Calculated properties

DFT (PBEsol) gives Ga replacing Co (Ga_Co) in C15 NbCo₂ (Fd-3m, No. 227) (1 in 16) a substitution energy of -0.63 eV.

r2SCAN+rVV10 predicts that a (001) slab of PbBrI (Pnma, No. 62) (10.6 Å film) has a calculated smallest direct gap of 2.769 eV.